Simulation summary

Formula; System; Functional; Remark; Dissociation energy at 0 K [eV]
the gas-phase dissociation InMeF2⁺ → InMeF⁺ + F; -; ωB97M-V//ωB97X-D3(BJ); not checked against measurements; 1.41
the gas-phase dissociation BCl2(OPh)⁺ → BCl2 + OPh⁺; -; ωB97M-V//ωB97X-D3(BJ); not checked against measurements; 4.80
gas-phase dissociation [(GaBr3)2]⁻ (rearranged) → GaBr3⁻ + GaBr3; -; ωB97M-V//ωB97X-D3(BJ); not checked against measurements; 1.29
gas-phase dissociation InMe(O2CH)⁺ → InMe + O2CH⁺ (rearranged); -; ωB97M-V//ωB97X-D3(BJ); not checked against measurements; 3.75
gas-phase dissociation AlMe(OtBu)⁺ → Al(OtBu)⁺ + CH3; -; ωB97M-V//ωB97X-D3(BJ); not checked against measurements; 3.78
the gas-phase dissociation SiH2(OH)⁻ → SiH(OH) + H⁻; -; ωB97M-V//ωB97X-D3(BJ); not checked against measurements; 2.71
the gas-phase dissociation LaH(NHMe)2⁺ (rearranged) → La(NHMe)2⁺ (rearranged) + H; -; ωB97M-V//ωB97X-D3(BJ); not checked against measurements; 1.56
gas-phase dissociation BMe2(PH3)⁺ → BMe2⁺ + PH3; -; ωB97M-V//ωB97X-D3(BJ); not checked against measurements; 1.27
the gas-phase dissociation AlOF⁺ → AlF⁺ + O; -; ωB97M-V//ωB97X-D3(BJ); not checked against measurements; 3.53
gas-phase dissociation FeCpCl(CO)⁻ → FeCl(CO)⁻ + Cp; -; ωB97M-V//ωB97X-D3(BJ); "not checked against measurements; a ground state's spin is unsure; spin-contaminated"; 2.84
SF₂Br⁺ + F dissociation pathway of isolated SF₃Br⁺; -; ωB97M-V//ωB97X-D3(BJ); not checked against measurements; 2.11
Ta(OH)⁺ + O dissociation pathway of isolated TaO(OH)⁺; -; ωB97M-V//ωB97X-D3(BJ); "not checked against measurements; a ground state's spin is unsure"; 7.29
gas-phase dissociation In(iPr)3⁺ → In(iPr)2 + iPr⁺; -; ωB97M-V//ωB97X-D3(BJ); not checked against measurements; 2.50
gas-phase fragmentation [Fe(CO)₂(NO)]⁺ → [Fe(CO)(NO)]⁺ + CO; -; ωB97M-V//ωB97X-D3(BJ); "not checked against measurements; spin-contaminated; a ground state's spin is unsure"; 1.12
gas-phase dissociation ZrCl4(SMe2)⁻ → ZrCl4⁻ + Me2S; -; ωB97M-V//ωB97X-D3(BJ); not checked against measurements; 0.54
the gas-phase dissociation P(SH)⁺ → P + SH⁺; -; ωB97M-V//ωB97X-D3(BJ); not checked against measurements; 5.01
reaction IrOF⁺(g) → IrF(g) + O⁺(g); -; ωB97M-V//ωB97X-D3(BJ); "not checked against measurements; includes a large, rough spin-orbit shift"; 8.72
the gas-phase dissociation Ga(vinyl)⁺ → Ga⁺ + C2H3; -; ωB97M-V//ωB97X-D3(BJ); not checked against measurements; 1.06
gas-phase dissociation CuF(dmap)⁻ → CuF + dmap⁻; dmap: 1-dimethylamino-2-propoxo; ωB97M-V//ωB97X-D3(BJ); not checked against measurements; 3.41
the gas-phase dissociation SeO(OH)⁺ → SeO⁺ + OH; -; ωB97M-V//ωB97X-D3(BJ); not checked against measurements; 3.52
dissociation of gaseous MnI(CO)₄⁻ into MnI(CO)₃⁻ and CO; -; ωB97M-V//ωB97X-D3(BJ); "not checked against measurements; the double hybrid and the other functionals disagree"; 1.29
gas-phase dissociation ZnEt(NEtMe)⁻ → ZnEt + NEtMe⁻; -; ωB97M-V//ωB97X-D3(BJ); "not checked against measurements; the ion is at best metastable"; 2.02
the gas-phase dissociation Se(OH)(OiPr)⁻ → Se(OiPr)⁻ + OH; -; ωB97M-V//ωB97X-D3(BJ); not checked against measurements; 1.75
gas-phase reaction MoO₂Cl₂(AsH₃)⁻ (weakly bound complex) → MoOCl₂(AsH₃) + O⁻; -; ωB97M-V//ωB97X-D3(BJ); "not checked against measurements; far from the other functionals; a ground state's spin is unsure"; 6.65
gas-phase dissociation Si(OMe)3(OiPr)⁺ → Si(OMe)3 + OiPr⁺ (rearranged); -; ωB97M-V//ωB97X-D3(BJ); not checked against measurements; 1.73
unimolecular decomposition of the isolated In(OH)₃ cation to In(OH)₂ + OH⁺; -; ωB97M-V//ωB97X-D3(BJ); not checked against measurements; 6.27
the gas-phase dissociation Zr(OH)3⁻ → Zr(OH)2 + OH⁻; -; ωB97M-V//ωB97X-D3(BJ); "not checked against measurements; a ground state's spin is unsure"; 4.26
LuCl⁺ → Cl⁺ + Lu (gas phase); -; ωB97M-V//ωB97X-D3(BJ); "not checked against measurements; includes a large, rough spin-orbit shift; an atom's spin-orbit lowering may be too small"; 11.40
the gas-phase dissociation GaH3(AsH3)⁺ → GaH2(AsH3) + H⁺; -; ωB97M-V//ωB97X-D3(BJ); not checked against measurements; 7.69
gas-phase dissociation IrCp(C2Me2)(CO)⁺ → IrCp(C2Me2)⁺ + CO; C2Me2: 2-butyne; ωB97M-V//ωB97X-D3(BJ); not checked against measurements; 1.39
gas-phase dissociation HfI(NMe2)2⁻ → Hf(NMe2)2 + I⁻; -; ωB97M-V//ωB97X-D3(BJ); not checked against measurements; 1.19
breakup of the free negative ion SbH⁻ into atomic antimony and H⁻; -; ωB97M-V//ωB97X-D3(BJ); not checked against measurements; 3.02